Q: What does DFT-HSE06 give for a neutral Zr vacancy in ScZrSi (P-62m, no. 189) (27-atom supercell, elemental reference states) (remark: doubtful: it includes the strain energy of another functional's geometry)?
A: The formation energy is 2.90 eV.

Q: What does rev-vdW-DF2 give for a neutral Cd vacancy (next to 4 Te) in PbCd2STe2 (P3m1, no. 156) (24-atom supercell, elemental reference states) (remark: doubtful: it relaxed to a cell whose proportions differ from the given one's by over 8%)?
A: The formation energy is 2.04 eV.

Q: What does mBEEF give for a neutral Ti antisite on the Ru site (site 2 of 2) in TiRu3O8 (P2/m, no. 10) (48-atom supercell, elemental reference states) (remark: doubtful: it includes the strain energy of another functional's geometry)?
A: The formation energy is -5.42 eV.

Q: What does r²SCAN-L give for a neutral P antisite on the Sc site (15-fold site) in Sc2Ni12P7 (P-6, no. 174) (42-atom supercell, elemental reference states) (remark: doubtful: it includes the strain energy of another functional's geometry)?
A: The formation energy is 4.74 eV.

Q: What does r²SCAN+D3(BJ) give for a neutral Pd antisite on the vanadium site in MgV2Pd9 (P4/mmm, no. 123) (48-atom supercell, elemental reference states) (remark: doubtful: it includes the strain energy of another functional's geometry)?
A: The formation energy is 0.85 eV.

Q: What does DFT-r2SCAN give for a neutral Si vacancy (site 1 of 3) in Ti4Pt4GeSi3 (R3m) (36-atom cell, from the pure elements)?
A: The formation energy is 4.38 eV.

Task: estimate the DFT (LDA) result for a neutral Mg vacancy (site 3 of 3) in SrMg5Y4 (P4/mmm, no. 123) (40-atom supercell, elemental reference states) (remark: doubtful: it includes the strain energy of another functional's geometry).
Answer: formation energy 1.79 eV

Task: estimate the DFT-HSE06 result for a neutral As vacancy in RaAs2O6 (P-31m, no. 162) (27-atom supercell, elemental reference states).
Answer: formation energy 12.34 eV